Calculated properties

hexagonal AlN(11-20) with a bcc K(110) overlayer; r2SCAN+rVV10; shortest film–substrate distance: 2.80 Å; potential step due to the interface dipole: -0.566 eV
CaCdHf<sub>2</sub>O<sub>6</sub> [R-3]; r²SCAN; net magnetization: 0.00 Bohr magnetons per atom
rhombohedral MgPdF<sub>6</sub>(01-12) on top of 4H SiC(11-20); r2SCAN+rVV10 with HSE06 band edges; VBO (MgPdF<sub>6</sub> − SiC): -2.47 eV; CBO (MgPdF<sub>6</sub> − SiC): -1.38 eV
cubic CdTe(111)B with a hexagonal Nb<sub>5</sub>N<sub>6</sub>(0001) overlayer; r2SCAN+rVV10; shortest film–substrate distance: 2.32 Å; potential step due to the interface dipole: -0.196 eV
ZrTe [I41md], (110) surface; r²SCAN; γ<sub>surf</sub>: 1.12 J m-2
Pa<sub>2</sub>SnO<sub>2</sub> [I4/mmm]; r²SCAN; energy liberated by reaction with solid Al: 0.31 eV per Al atom; first-stage gravimetric Al uptake capacity: 4.4 %
half-Heusler LiZnN(110) on top of cubic BeS(110); r2SCAN+rVV10 with HSE06 band edges; VBO (LiZnN − BeS): 0.469 eV; CBO (LiZnN − BeS): -1.71 eV
Ta(110)–corundum-structured Al<sub>2</sub>O<sub>3</sub>(11−20) interface; r2SCAN+rVV10 with HSE06 band edges; Schottky barrier Φ<sub>n</sub>: 2.93 eV
Au<sub>3</sub>Al gate on a-ZrO<sub>2</sub>; r²SCAN (remark: a learned potential made the glass; this method failed a lab check: effective work function on HfO₂); metal gate effective work function: 4.18 eV
rhombohedral Ba<sub>3</sub>W<sub>2</sub>O<sub>9</sub>(11-23) with a fluorite CaF<sub>2</sub>(110) overlayer; r2SCAN+rVV10; work of separation W<sub>sep</sub>: 0.773 J m-2; shortest film–substrate distance: 2.17 Å; potential step due to the interface dipole: -0.970 eV
Fd-3m ZnGa2O4(100) on Pm-3m SrZrO3(100); r2SCAN+rVV10; work of separation W<sub>sep</sub>: 2.07 J m-2; shortest film–substrate distance: 1.88 Å; potential step due to the interface dipole: 2.12 eV
wurtzite-derived Zn<sub>2</sub>PN<sub>3</sub>(100) with a hexagonal ZnO(10-10) overlayer; r2SCAN+rVV10; work of separation W<sub>sep</sub>: 1.34 J m-2; shortest film–substrate distance: 1.99 Å; potential step due to the interface dipole: 0.206 eV
trigonal Co<sub>2</sub>AlSi<sub>2</sub>(11-20) on a rock-salt MgO(100) substrate, coincidence cell 2; r2SCAN+rVV10 with HSE06 band edges (remark: this method failed a lab check: a barrier's change between two metals on one substrate); Schottky barrier Φ<sub>n</sub>: 3.93 eV; Schottky barrier Φ<sub>p</sub>: 2.76 eV
amorphous La0.8Al0.2O1.5 on 4H-SiC; dielectric-dependent PBE0 (remark: a learned potential made the glass); calculated E<sub>g</sub> (insulator): 5.49 eV
TiN(001)–ScPO<sub>4</sub>(100) interface; r2SCAN+rVV10 (remark: this method failed a lab check: a work of adhesion's change between two substrates); work of separation W<sub>sep</sub>: 0.800 J m-2; work of adhesion (capped at twice the metal surface energy): 0.803 J m-2; contact angle: 123 degrees
2D heterostructure W<sub>0.5</sub>Mo<sub>0.5</sub>S<sub>2</sub>/WSeS; r2SCAN+rVV10 with HSE06 band edges; CBO (W0.5Mo0.5S2 − WSeS): 0.00400 eV